Calculated properties

CaInSn (P63/mmc) | GGA-PBEsol | rigidity modulus: 22 GPa | Young's modulus E: 57 GPa
ZnIn2TeS3 (P2/m) | r2SCAN+rVV10 | bulk modulus K: 37 GPa
Ag2Hg (Immm) | r2SCAN+rVV10 | magnetic moment: 0.00 μB per atom
Li4UO5 (I4/m) | r²SCAN | formation enthalpy: -2.71 eV per atom; vs expt.: formation enthalpy = -2639.4 kJ/mol, or -2.7356 eV/atom (298.15 K, solution calorimetry)